DFT results

Calculations on Cs₂KCuF₆ (cesium potassium copper fluoride) (No. 225) (-2.4% (111) biaxial strain, out-of-plane dimension fixed) with HSE12 yield a largest local spin magnetic moment μ_spin of 1.354 Bohr magnetons, a total energy per atom referenced to zero strain of 5.928 meV atom⁻¹ and a ⟨σ∥⟩ (tension positive) of -2.324 GPa.

Calculations on Mg2YZn3 (P4/mmm) with DFT-HSE06 yield a min. optical phonon freq. at Γ (imag. as negative) of 89.66 cm-1.

Calculations on Cs₂CdCl₂Br₂ (No. 139) with WC yield an elastic tensor component C33 of 29.13 GPa, an elastic tensor component C44 of 2.57 GPa, a Poisson's ratio (Voigt–Reuss–Hill average) of 0.329, a polycrystalline longitudinal sound velocity of 2.521 km s⁻¹, a speed of sound (shear waves, polycrystal) of 1.272 km s⁻¹ and a θD from elastic constants of 129.7 K.

With GLLB-SC, we obtain for ordered Mg₀.₂₅Cd₀.₇₅As₂ (No. 21) a calculated energy band gap of 1.00 eV.

With PET-OMat-S (machine-learned potential), we obtain for β-Si3N4 (P63/m) (+1.5% biaxial strain in the (0001) plane, other dimensions held) a total energy per atom referenced to zero strain of 8.302 meV atom⁻¹ and a ⟨σ∥⟩ (tension positive) of 8.103 GPa.

With DFT-r2SCAN, we obtain for intermetallic Pd₃InCu₂ (No. 164) a calculated energy band gap of 0.00 eV.

Calculations on intermetallic WRu (No. 65) with r2SCAN-L yield a volume of 15.0 Å³ per atom.

Calculations on ordered Pd₂In₀.₅Ga₀.₅Al₂ (No. 12) (at 9 GPa) with DFT-PBEsol yield a volume of 15.6 Å³ per atom.

Calculations on Rb2AuBr (R-3m) with SevenNet-0+D3(BJ) (machine-learned potential) (remark: doubtful: it relaxed to a cell whose proportions differ from the given one's by over 8%) yield an elastic tensor component C44 of 12.55 GPa, a Poisson's ratio (Voigt–Reuss–Hill average) of 0.281, a polycrystalline longitudinal sound velocity of 2.316 km s⁻¹, a speed of sound (shear waves, polycrystal) of 1.278 km s⁻¹ and a θD from elastic constants of 122.7 K.

With HSE06+D3(BJ), we obtain for HfH₂SeS (No. 12) (remark: doubtful) a hole effective mass (harmonic mean over directions) of 0.300 m_e.

Calculations on intermetallic Pd₄CuIn (No. 156) with HSEsol (remark: doubtful) yield a magnetic moment of 0.14 μB/atom.

With DFT-HSE06, we obtain for Ti₂SnN (titanium tin nitride) (No. 166) (remark: without LO-TO splitting) a highest Γ-point phonon frequency of 602 cm-1.

With AFQMC, we obtain for BiInO₂S (No. 99) a cohesive energy of 4.043 eV/atom.

With DFT-PBEsol, we obtain for PrTeF (No. 129) a calculated density of 7.354 g cm⁻³, a mean distance to the closest neighbouring atom of 2.758 Å, a unit-cell parameter a of 4.141 Å, a unit-cell parameter c of 7.570 Å and an average distance from the Te site to its 13 nearest neighbors of 3.403 Å.

Calculations on Y₃GaSe₂ (yttrium gallium selenide) (No. 71) (+1% isotropic strain within the (001) plane) with HSE03 yield a D(E) averaged from about 0.2 eV below to about 0.2 eV above EF of 0.177 states/eV per atom, a total energy per atom referenced to zero strain of 2.019 meV atom⁻¹ and a ⟨σ∥⟩ (tension positive) of 1.323 GPa.

Calculations on LaMnAsO₆ (No. 149) (same cell size and shape as LaMnSbO₆) with DFT-HSE06 yield a mean distance to the closest neighbouring atom of 1.940 Å and an average distance from the As site to its 6 nearest neighbors of 1.860 Å.

With rMS-RPBEl, we obtain for intermetallic ScMnCuPt (No. 216) a magnetic moment of 1.09 μB/atom.

With DFT-HSE06, we obtain for CsCl-type rhodium aluminide (-2% isotropic strain within the (111) plane) a min. optical phonon freq. at Γ (imag. as negative) of 266.3 cm-1.

With DFT-PBEsol, we obtain for intermetallic BaLaPt₄ (No. 216) (remark: without LO-TO splitting) a highest Γ-point phonon frequency of 194 cm-1.

With B1WC, we obtain for ordered In₀.₅Al₀.₅P (No. 122) a calculated energy band gap of 2.37 eV. Experiment gives In0.5Al0.5P (alloy, F-43m) a smallest direct gap of 2.61 eV (film, 6e+17 carriers per cm³, p-type cladding layer in laser structure, photoreflectance).

With MS2, we obtain for AlInSiS (No. 9) (remark: doubtful) a hole effective mass (harmonic mean over directions) of 0.697 m_e.

With EV93, we obtain for LiZnPO₄ (lithium zinc phosphate) (No. 82) an average electronic part of the relative permittivity of 2.595, a long-wavelength index of refraction (isotropic average) of 1.611 and a ne − no of 0.018.

Calculations on Ag2CdGeSeTe3 (Cm) (-1% uniaxial strain along [100]) with DFT-r2SCAN yield a min. optical phonon freq. at Γ (imag. as negative) of 27.43 cm-1.

Calculations on intermetallic HfTiNbIn (No. 99) with DFT-HSE06 yield a θD from elastic constants of 302.2 K.